Simulation summary

When Sr2HfTiO6 (Pmm2) is calculated with MACE-MPA-0 (machine-learned potential) (remark: without LO-TO splitting), the highest phonon wavenumber at q = 0 (without LO–TO splitting) is 776 cm⁻¹.

We ran SevenNet-l3i5 (machine-learned potential) on Y2PtZn (P4/mmm) (+1% biaxial strain in the (001) plane) (remark: without LO-TO splitting) and found that its highest phonon wavenumber at q = 0 (without LO–TO splitting) is 175 cm⁻¹.

When Cu1 In1 Li2 (Fm3̄m, #225) is calculated with PBEsol (remark: without LO-TO splitting), the highest phonon wavenumber at q = 0 (without LO–TO splitting) is 398 cm⁻¹.

When TlSe-type TlInS₂ is calculated with r2SCAN (remark: without LO-TO splitting), the highest phonon wavenumber at q = 0 (without LO–TO splitting) is 337 cm⁻¹.